Simulation summary

According to RPBE on rescaled PBEsol geometries, a foreign Cd atom on the (100) crystal face of Ni (space group Fm-3m) (Cd adsorbed on the terrace of unreconstructed stepped (9 -1 1), with 11.0 Å terraces and step edges parallel to [011], one adatom every 7.3 Å along the step direction) has a magnetic moment of Cd of 0.0 μB.
According to r2SCAN+rVV10, polar orthorhombic (Pca21) ZrO2 with La on 3.12% of the cation sites, Al on 3.12% of the cation sites and compensating vacancies on 1.56% of the O sites (stress-free, one quasi-random Zr30LaAlO63 cell) has a mean static permittivity (at fixed strain) of 25.2, a static permittivity along the long axis a (at fixed strain) of 22.2, a static permittivity along b (at fixed strain) of 25.7 and a static permittivity along the polar axis c (at fixed strain) of 27.8.
According to r2SCAN+rVV10, the reaction O-[C4H12NSi]* + Zr(NMe2)4 → O-Zr(NMe2)3* + [C4H12NSi]NMe2 (Zr(NMe2)4 = tetrakis(dimethylamido)zirconium) at a full inhibitor layer of bis(dimethylamino)dimethylsilane (bound by SiMe2(NMe2)2 + H* → SiC4H12N* + C2H7N; 2.1 per nm²), less one molecule per cell, on amorphous SiO2 with 4.1 OH per 100 Å² of surface (surface cell area 1.45 nm²) (remark: one patch of a glass that a learned potential made; the reference layer relaxed to a lower form; the slab has a lower form) has a reacting Si-N distance at the transition state of 2.30 Å, a reacting Zr-O distance at the transition state of 3.03 Å, a reacting Si-O distance at the transition state of 1.74 Å and a reacting Zr-N distance at the transition state of 2.24 Å.
At the CCSD(T)//ωB97X-D3(BJ) level, the formation of the InF⁺/Br⁻ ion pair in electron collisions with free InFBr molecules (remark: not checked against measurements) shows a thermochemical threshold energy at 0 K of 7.98 eV.
At the scalar-relativistic r2SCAN level, an isolated pair of neutral Zr and Nb atoms (lowest electronic state found) shows a highest occupied orbital energy (0.7 Å apart) of -4.16 eV, a highest occupied orbital energy (0.8 Å apart) of -4.46 eV, a highest occupied orbital energy (0.9 Å apart) of -5.04 eV, a highest occupied orbital energy (1 Å apart) of -5.64 eV, a highest occupied orbital energy (1.1 Å apart) of -4.85 eV and a highest occupied orbital energy (1.2 Å apart) of -4.74 eV.
At the scalar-relativistic LDA level, the Ni–Hf pair (neutral atoms, isolated) (lowest-energy state found, zero impact parameter, as a function of c.m. collision energy) (remark: not checked against measurements) shows a distance of closest approach (at 300 eV) of 0.842 Å, a distance of closest approach (at 1000 eV) of 0.640 Å and a distance of closest approach (at 3000 eV) of 0.4666 Å.
At the r2SCAN meta-GGA level, a Ga atom (bonded to 4 O; 3.16 Å from the defect) at an O vacancy (charge 0; the missing O was bonded to 3 Ga; nearest metals Ga at 1.3 Å, Ga at 1.7 Å, Ga at 3.0 Å, Ga at 3.2 Å and Ga at 3.3 Å) in amorphous-phase Ga2O3 (remark: not checked against measurements; a learned potential made the glass; includes a lasting rearrangement of the glass; with the core hole its sign may differ) shows an initial-state Ga 1s binding-energy shift (relative to its element's mean in the defect-free film) of 0.26 eV and an initial-state Ga 1s binding-energy shift (relative to the same atom without the defect) of -0.01 eV.
At the r2SCAN+rVV10 level, wurtzite AlN co-doped with Ca (16.7% of cation sites) and Ti (16.7% of cation sites) ((0001) film, +3% biaxial strain, one Al32Ca8Ti8N48 SQS, single-domain) (remark: not checked against measurements) shows a piezoelectric constant e33 of 2.21 C/m², a piezoelectric constant e31 of -0.35 C/m², a piezoelectric constant e15 of -0.10 C/m² and a piezoelectric constant e31,f of a clamped film of -1.62 C/m².
At the scalar-relativistic r2SCAN level, the As–Tl pair (neutral atoms, isolated) (positive sign corresponds to δ+ on Tl, lowest electronic state obtained) shows a dipole moment (0.8 Å apart) of -0.72 D, a dipole moment (0.9 Å apart) of -1.35 D, a dipole moment (1 Å apart) of -0.49 D, a dipole moment (1.1 Å apart) of 0.20 D, a dipole moment (1.2 Å apart) of 0.68 D and a dipole moment (1.3 Å apart) of 1.05 D.
According to rev-vdW-DF2, one Ga atom on free-standing monolayer 1H-NbS2 with two S vacancies, one in each face and as close as they can be (where it lands) (remark: the same calculation in r2SCAN+rVV10 missed its lab check) has a distance from the sheet's mid-plane of 2.09 Å.
According to r2SCAN with HSE06 band edges, Sr replacing Y in cubic Y2O3 (site 8a, first coordination shell 6 × O, average site–O distance 2.28 Å) (remark: a further charge may be stable; this method missed its lab check) has a highest stable charge of 0.00 e and a lowest stable charge of -1 e.
At the r2SCAN+rVV10//rev-vdW-DF2 level, the dissociation step *C2H5 → *CH3 + *CH2 on the (100) facet of CoSi terminated by both Co and Si (remark: the same calculation in rev-vdW-DF2 missed its lab check; the slab's lower magnetic state isn't used) shows an activation barrier from the adsorbed reactant of 1.40 eV.
According to HSE06 on r2SCAN geometries, a Ga atom (bonded to 4 O at 1.79 to 1.99 Å) in amorphous phase of In-Ga-Zn-O with 2:2:1 cation stoichiometry (undefected host, quenched structure no. 7) (remark: such values missed their lab check; a learned potential made the glass) has a quadrupole coupling C_Q of ⁷¹Ga of 31.7 MHz.
At the HSE06 hybrid DFT level, Ag replacing Si in 4H-SiC (at a hexagonal (h) Si lattice site, total spin moment 3 μB in the 0 charge state and 2 μB in the -1 charge state) (remark: the spin is unsure; from an extrapolated curve; such barriers missed their lab check, and real ones can be far lower) shows a classical capture barrier from the configuration-coordinate curves (electron capture at charge 0) of 1.73 eV.
At the rev-vdW-DF2//r2SCAN+rVV10 level, the reaction O-H* + MoCp2H2 → O-MoH(C5H5)2* + H2 (MoCp2H2 = bis(cyclopentadienyl)dihydridomolybdenum) on β-Si3N4(0001) with 6.0 OH/nm² and 6.0 NH/nm² (surface cell area 1.50 nm²) (remark: not checked against measurements; the slab has a lower form) shows a reaction energy (from the separated reactants to the adsorbed products) of -0.50 eV, a reaction energy (from the separated reactants to the separated products) of -0.43 eV and a desorption energy of the gaseous product of 0.07 eV.
According to r2SCAN+rVV10, a surface Al atom (bonded to 3 O, and to O of the adsorbate; 0.4 Å above the adsorbate-free surface's top heavy atom) beside reacted acetylacetone (enol) (split into C5H7O2 (on Al) and H (on O)) on Al2O3(0001) (α phase, clean surface) (coverage = 0.73/nm2) (remark: other products may be lower) has a bond length Al-O of 1.73 Å and a bond length Al-O (to the adsorbate) of 1.88 Å.
According to HSE06 on r2SCAN geometries, an In atom (bonded to 6 O; 3.74 Å from the defect) at interstitial H (charge -1; as H on metal; nearest metals In at 1.9 Å, In at 2.0 Å, In at 2.8 Å, In at 2.8 Å and In at 3.3 Å) in amorphous-phase In2O3 (remark: such values missed their lab check, which had only other elements; a learned potential made the glass; usually not the lowest form at this charge; the sign means little, as η is near 1) has a quadrupole coupling C_Q of ¹¹⁵In of -271 MHz.
According to r2SCAN+rVV10 on rescaled r2SCAN geometries, migration of the O interstitial in IrSi (space group Pnma) (remark: not checked against measurements; one hop wasn't confirmed by a DFT saddle, so a barrier may be higher) has a migration barrier for diffusion along [010] (without zero-point energy) of 0.29 eV and a migration barrier for diffusion along [010] (with zero-point energy from r2SCAN) of 0.27 eV.
According to DFT (PBEsol), non-polar orthorhombic (Pbcn) HfO2 with Ti on 6.25% of the cation sites (clamped to the polar phase's (001) plane at -2% biaxial strain, in its own lowest orientation, one quasi-random Hf30Ti2O64 cell) (remark: not checked against measurements) has an energy relative to the polar Pca21 film of 8.6 meV per formula unit.
At the ωB97M-V//r2SCAN+rVV10 level, the reaction Zr* + NbF5(g) → [1 Nb in Zr's place, with 1 F adsorbed]* + ZrF4(g) at a top Zr atom (originally bonded to 6 O) on bare monoclinic ZrO2(-111) (1.33 nm² cell) (remark: not checked against measurements) shows a reaction energy of the conversion of -0.77 eV.
At the DFT (PBEsol) level, HfPtSi (space group Pnma) (r²SCAN meta-GGA geometry, axes labelled c, a, b from longest to shortest) shows a mean Fermi velocity of 3.41 ×10⁵ m/s.
According to r2SCAN meta-GGA, an O atom (bonded to 2 In, 1 Ga and 1 Zn; 3.94 Å from the defect) at interstitial H (charge -1; as a hydroxyl; nearest metals Zn at 2.5 Å, In at 2.7 Å, Ga at 2.9 Å, In at 3.0 Å and In at 3.0 Å) in amorphous InGaZnO4 (cooled at 270 K/ps) (remark: such values missed their lab check; a learned potential made the glass; it may ionize in a larger cell; metals trap two of the electrons, and in HSE06 such forms are almost never as stable as charge +1) has a quadrupole coupling C_Q of ¹⁷O of 3.12 MHz and a field-gradient asymmetry η of 0.23.
At the PBE0-D3(BJ)//ωB97X-D3(BJ) level, the gas-phase dissociative electron attachment e⁻ + OsF3 → OsF2⁻ + F (remark: not checked against measurements) shows a thermochemical threshold energy at 0 K of 1.46 eV.
According to HSE06 on r2SCAN+rVV10 geometries, h-BN-like GaN with 33.3% In substitution on the cation sublattice, layers constrained to be planar (epitaxially strained to the (0001) plane of the wurtzite phase at +2% biaxial strain, single Ga32In16N48 SQS) (remark: not checked against measurements) has a highest filled level relative to the wurtzite film's (aligned at the anions) of 0.04 eV and a lowest empty level relative to the wurtzite film's (aligned at the anions) of 0.24 eV.
At the r2SCAN+rVV10 level, an α-In2Se3-structured Ga2Se3 single layer (at -4% biaxial strain, in a form with sixfold metals and the middle anion moved along a lattice vector, on the polar form's lattice) (remark: not checked against measurements) shows an energy relative to the polar form of 102.61 meV per 5-atom cell.
According to r2SCAN ΔSCF on r2SCAN+rVV10 geometries, a surface O atom (bonded to 4 Hf; 2.8 Å below the adsorbate-free surface's top heavy atom) beside reacted acetic acid (split into C2H3O (on Hf and O) and OH (on Hf)) on bare monoclinic HfO2(001) (coverage 0.95 per nm²) (remark: its lab check passed, but had no case like this; the surface is metastable, as it has a lower form; other products may be lower) has a core-level O 1s binding energy (from the vacuum level of the adsorbate-free surface, calibrated to one measured line) of 536.29 eV, a core-level O 1s binding-energy shift (relative to the substrate's own line) of 0.24 eV, an initial-state part of the O 1s shift (relative to the substrate's own line) of 0.20 eV and a final-state (screening) part of the O 1s shift (relative to the substrate's own line) of 0.04 eV.
At the r2SCAN on r2SCAN+rVV10 geometries level, a surface Ru atom (bonded to 6 Al and 4 Ru, and to Ta and Cl of the adsorbate; 0.1 Å above the adsorbate-free surface's top heavy atom; one of 2 alike) beside reacted TaCl5 (split into Cl4Ta (on Al and Ru) and Cl (on Al and Ru)) on bare, unpassivated (110) RuAl (coverage = 1.00/nm2) (remark: other products may be lower) shows a Bader charge of Ru (ground state) of -1.63 e, a Bader charge of Ru (with the core hole, counting its charge) of -1.49 e and a range of the initial-state Ru 3d5/2 shifts over the like atoms (highest less lowest) of 0.06 eV.
At the rev-vdW-DF2 on r2SCAN+rVV10 geometries level, one He atom in vitreous Ta2O5 (remark: not checked against measurements; a learned potential made the glass) shows a solution energy at the lowest site (from the free gas, negative if bound, median over 5 cells) of -0.01 eV.
At the r2SCAN-D4/SMD//B3LYP-D4 level, the aqueous reaction SiF3-NH2 + HF + H3O⁺ (Si–N cleavage, silicon nitride cluster model) (microsolvated by 3 additional H2O, c(preassociated etchant) = 1 mol/L, associative path) (remark: this method missed its lab check) shows a Gibbs energy of the product complex relative to the separated reactants (25 °C) of -99.9 kJ/mol.
According to r2SCAN meta-GGA, Co on Si's site in zinc-blende SiGe (space group F-43m) (an ordered alloy, net spin 1 μB at charge 0 and 2 μB at charge -1) (remark: may be a broken-symmetry spin state; such barriers missed their lab check, and real ones can be far lower) has a Marcus capture barrier (electron capture at charge 0) of 0.95 eV and a Marcus capture barrier (hole capture at charge -1) of 0.33 eV.
According to LAK on r2SCAN geometries, an O atom (bonded to 2 Ga and 1 Zn; 3.49 Å from the defect) at interstitial H (charge -1; as a hydroxyl; nearest metals Zn at 2.6 Å, Zn at 2.6 Å, Zn at 2.6 Å, Zn at 2.7 Å and Zn at 2.7 Å) in amorphous Ga-Zn oxide (Ga:Zn = 2:1) (remark: such values missed their lab check; a learned potential made the glass; metals trap two of the electrons, and in HSE06 such forms are almost never as stable as charge +1; includes a lasting rearrangement of the glass; the sign means little, as η is near 1) has a quadrupole coupling C_Q of ¹⁷O of 4.19 MHz.
At the HSE06 hybrid DFT level, As on Ga's site in CuAu-I ordered InGaAs2 (space group P-4m2) (an ordered alloy, in its lowest form at each charge) (remark: not checked against measurements) shows a lowest principal value of the elastic dipole (positive if it expands the crystal) (charge +1, Fermi level at the valence band top) of 1.7 eV, a middle principal value of the elastic dipole (positive if it expands the crystal) (charge +1, Fermi level at the valence band top) of 4.7 eV and a highest principal value of the elastic dipole (positive if it expands the crystal) (charge +1, Fermi level at the valence band top) of 4.7 eV.